r2SCAN+D3(BJ) predicts that C5H10CdN4O4S2 (P212121) (pressurized to 6 GPa) (remark: doubtful) has a hole mass (harmonic mean over directions) of 3.322 m_e.
HSE06 hybrid DFT gives SrPdBi2O6 (R3) a calculated smallest direct gap of 2.236 eV and a hole mass (harmonic mean over directions) of 4.540 m_e.
r2SCAN+rVV10 gives GeGa4STe6 (P-3m1) a density of 6.086 g/cm³, a mean distance to the nearest neighbour of 2.742 Å, a lattice constant a of 3.981 Å, a lattice constant c of 22.84 Å and a mean distance from the Ga site to its 6 nearest neighbours of 2.803 Å.
rVV10 predicts that C20H12N4S4 (C2/c) (pressurized to 1 GPa) has a lowest optical phonon at the zone centre (negative if imaginary) of 31.35 cm⁻¹.
DFT (PBEsol) predicts that InAlPAs (Pmm2) (+3% strain along [001], no Poisson relaxation) (remark: doubtful) has a mean electronic relative permittivity of 11.15 and a long-wavelength refractive index (mean over directions) of 3.339.
HSE06 hybrid DFT gives RbSrRhF6 (F-43m) a formation energy of -2.78 eV/atom.
HSE06 hybrid DFT gives Ag2SrCaMg2Si2N6 (C2) a density of 4.943 g/cm³, a mean distance to the nearest neighbour of 1.982 Å, a lattice constant a of 5.766 Å, a lattice constant b of 9.823 Å, a lattice constant c of 6.398 Å and a β of the conventional cell of 99.33 °.
SCAN gives Pd3Sn4 (C2/m) (remark: doubtful: it includes the strain energy of another functional's geometry) a formation energy of -0.47 eV/atom.
HSE06+D3(BJ) predicts that TiMoS2Se2 (P3m1) (-1.5% uniaxial strain along [11-20]) has a calculated band gap of 0.00 eV.
r2SCAN meta-GGA gives Sc2BiSb (P3m1) (P3m1 order with 25% unlike pairs) a density of states within about 0.4 eV of the Fermi level of 0.217 states/eV per atom.
r2SCAN meta-GGA predicts that Ca2LuNi7P3 (I-4m2) (lattice fixed to that of Ca2LuPt7P3) has a density of states within about 0.4 eV of the Fermi level of 0.638 states/eV per atom.
r2SCAN meta-GGA gives Ca3AlO4F (I4/mcm) a calculated smallest direct gap of 5.708 eV.